## elementary step (CH3)2NNH2* → CH3N(CH2)NH2* + H* on Ir(111) precovered with 1.9 cyclopentadienyl groups per nm², lateral cell area: 1.61 nm²
optB88-vdW//rev-vdW-DF2 results
remark: the same calculation in rev-vdW-DF2 missed its lab check on clean surfaces' barriers; the layer has a lower arrangement that the search missed; the clean surface's cell may differ in width
ΔEa,app (covered − clean), with gas-phase reference states: 0.50 eV